When Mg₂V₃O₈ in C2/m is calculated with r2SCAN+U, the V 3d electron count per atom (filled states) is 2.9, the barycentre of the filled part of the V 3d band referenced to the valence band edge Ev is -3.71 eV, the O 2p electron count per atom (filled states) is 5.0 and the barycentre of the filled part of the O 2p band referenced to the valence band edge Ev is -3.93 eV. When CeAu₂Cd in Fm-3m is calculated with r²SCAN, the Cd 4d electron count per atom (filled states) is 10 and the occupied Cd 4d band center relative to the Fermi level is -9.10 eV. We ran r²SCAN on NaScS₂ in R-3m and found that its Sc 3d electron count per atom (filled states) is 1.6, its S 3p electron count per atom (filled states) is 5.0 and its barycentre of the filled part of the S 3p band referenced to the valence band edge Ev is -1.97 eV. When EuSbO4 in P21/c is calculated with r²SCAN, the Eu 5d electron count per atom (filled states) is 1.1, the barycentre of the filled part of the Eu 5d band referenced to the valence band edge Ev is -3.00 eV, the Eu 4f electron count per atom (filled states) is 6.2, the barycentre of the filled part of the Eu 4f band referenced to the valence band edge Ev is -0.94 eV, the Sb 5s electron count per atom (filled states) is 0.7 and the barycentre of the filled part of the Sb 5s band referenced to the valence band edge Ev is -8.42 eV. We ran r2SCAN+U on RbMnNpBr₆ in P-31c and found that its Rb 4p electron count per atom (filled states) is 6.0, its barycentre of the filled part of the Rb 4p band referenced to the valence band edge Ev is -10.32 eV, its Mn 3d electron count per atom (filled states) is 5.2, its barycentre of the filled part of the Mn 3d band referenced to the valence band edge Ev is -3.82 eV, its Np 6d electron count per atom (filled states) is 1.7 and its Np 5f electron count per atom (filled states) is 4.2. When La₃Cu₄Ga₄ in Immm is calculated with r²SCAN, the Ga 4s electron count per atom (filled states) is 1.2, the occupied Ga 4s band center relative to the Fermi level is -6.15 eV, the Ga 4p electron count per atom (filled states) is 2.4 and the occupied Ga 4p band center relative to the Fermi level is -2.16 eV. When Co3Si2O5(OH)4 in P31m is calculated with r2SCAN+U+rVV10, the O 2p electron count per atom (filled states) is 5.2 and the barycentre of the filled part of the O 2p band referenced to the valence band edge Ev is -4.66 eV. When La₃RhAuO in P2₁/m is calculated with r²SCAN, the Au 5d electron count per atom (filled states) is 9.6, the occupied Au 5d band center relative to the Fermi level is -4.82 eV, the O 2p electron count per atom (filled states) is 4.7 and the occupied O 2p band center relative to the Fermi level is -4.89 eV. We ran r2SCAN+rVV10 on Rb4SiS4 in P42/nmc and found that its Rb 4p electron count per atom (filled states) is 6.0, its barycentre of the filled part of the Rb 4p band referenced to the valence band edge Ev is -10.34 eV, its Si 3p electron count per atom (filled states) is 2.3, its S 3p electron count per atom (filled states) is 5.1 and its barycentre of the filled part of the S 3p band referenced to the valence band edge Ev is -1.28 eV. We ran r2SCAN+rVV10 on NbOBr₂Cl in C2 and found that its Nb 4d electron count per atom (filled states) is 2.9, its barycentre of the filled part of the Nb 4d band referenced to the valence band edge Ev is -3.20 eV, its O 2p electron count per atom (filled states) is 4.7, its barycentre of the filled part of the O 2p band referenced to the valence band edge Ev is -3.15 eV, its Br 4p electron count per atom (filled states) is 5.2 and its barycentre of the filled part of the Br 4p band referenced to the valence band edge Ev is -1.43 eV. When Ba2CuAu3Al4 in P-4m2 is calculated with r²SCAN, the Al 3p electron count per atom (filled states) is 2.5 and the occupied Al 3p band center relative to the Fermi level is -2.73 eV. We ran r²SCAN on NaBiZn₂F₈ in Cmmm and found that its Bi 6s electron count per atom (filled states) is 1.9, its barycentre of the filled part of the Bi 6s band referenced to the valence band edge Ev is -7.42 eV, its Bi 6p electron count per atom (filled states) is 0.9, its barycentre of the filled part of the Bi 6p band referenced to the valence band edge Ev is -4.48 eV, its Zn 3d electron count per atom (filled states) is 10 and its barycentre of the filled part of the Zn 3d band referenced to the valence band edge Ev is -3.48 eV.